Simulation summary

Compound, Space group, Case, Functional, Result
Zn2SiO4 phase III, -, "(210) surface, terminated by O over Zn and O", r²SCAN, occupied surface-state level above the bulk VBM 0.38 eV; tensile surface stress τ averaged over in-plane directions -0.8 N/m
ordered Sb2Se1.5S1.5, Pmc21, "(010) surface, terminated by S over Sb, S, Se and Sb", r2SCAN+rVV10, occupied surface-state level above the bulk VBM 0.12 eV; tensile surface stress τ averaged over in-plane directions 0.5 N/m
Ba3Si2As4, C2/c, "(010) surface, terminated by Ba over Ba and 2 As", r2SCAN+rVV10, occupied surface-state level above the bulk VBM 0.22 eV; tensile surface stress τ averaged over in-plane directions 0.6 N/m
ReCs2O3Cl3, Pnma, "(101) surface, terminated by 2 Cl over CsCl", r2SCAN+rVV10, occupied surface-state level above the bulk VBM 0.63 eV; depth of empty surface states below the conduction band minimum 0.17 eV; tensile surface stress τ averaged over in-plane directions 0.0 N/m
Mg3PdO8B2, C2/m, "(111) surface, terminated by O over half a layer of Mg2B2, 2 O, O and MgPd", r²SCAN, occupied surface-state level above the bulk VBM 0.46 eV; depth of empty surface states below the conduction band minimum 0.67 eV; tensile surface stress τ averaged over in-plane directions 0.2 N/m
MgGe2O5, P-1, "(100) surface, terminated by O over Mg", r²SCAN, occupied surface-state level above the bulk VBM 0.56 eV; tensile surface stress τ averaged over in-plane directions 1.5 N/m
SrCa4O5, C2/m, "(101) surface, ending in SrCa4O5 over SrCa4O5", r²SCAN, occupied surface-state level above the bulk VBM 0.14 eV; depth of empty surface states below the conduction band minimum 0.64 eV; tensile surface stress τ averaged over in-plane directions 2.0 N/m
β-Sr2SiO4, P21/c, "(10-1) surface, ending in 2 O over O", r²SCAN, occupied surface-state level above the bulk VBM 0.20 eV; depth of empty surface states below the conduction band minimum 1.18 eV; tensile surface stress τ averaged over in-plane directions -0.3 N/m
Ba6Te2Se3S, C2/m, "(100) surface, ending in Ba2TeSe over Ba2SeS", r2SCAN+rVV10, occupied surface-state level above the bulk VBM 0.16 eV; tensile surface stress τ averaged over in-plane directions 0.5 N/m
SnS2O6F2, P21/c, "(001) surface, ending in O over O, S, F, O, F and Sn", r2SCAN+rVV10, occupied surface-state level above the bulk VBM 0.17 eV; depth of empty surface states below the conduction band minimum 0.30 eV; tensile surface stress τ averaged over in-plane directions 0.2 N/m
Lu2Si2O7, P43212, "(101) surface, terminated by O over O", r²SCAN, occupied surface-state level above the bulk VBM 1.02 eV; depth of empty surface states below the conduction band minimum 0.71 eV; tensile surface stress τ averaged over in-plane directions -0.2 N/m
NbLiO2, P63/mmc, "(10-11) surface, terminated by half a layer of Li over Nb", r²SCAN, occupied surface-state level above the bulk VBM 0.13 eV; depth of empty surface states below the conduction band minimum 1.49 eV; tensile surface stress τ averaged over in-plane directions 1.7 N/m
orthorhombic Y2W3O12, Pbcn, "(011) surface, ending in O (out of 3 O) over O, WO, O, O, O, 2 O (out of 3 O) and O", r²SCAN, occupied surface-state level above the bulk VBM 1.25 eV; tensile surface stress τ averaged over in-plane directions 1.0 N/m
LiRhF6, R-3, "(0001) surface, ending in half a plane of Li over 3 F", r²SCAN, occupied surface-state level above the bulk VBM 0.14 eV; tensile surface stress τ averaged over in-plane directions -0.4 N/m
AlZnON, Pca21, "(120) surface, terminated by Zn0.5O0.5 (out of AlZnON) over Zn0.5AlO0.5N (out of AlZnON) and AlZnON", r²SCAN, occupied surface-state level above the bulk VBM 0.34 eV; tensile surface stress τ averaged over in-plane directions -0.8 N/m
guanajuatite (Bi2Se3), -, "(201) surface, terminated by Se over Bi", r2SCAN+rVV10, occupied surface-state level above the bulk VBM 0.14 eV; depth of empty surface states below the conduction band minimum 0.16 eV; tensile surface stress τ averaged over in-plane directions 0.0 N/m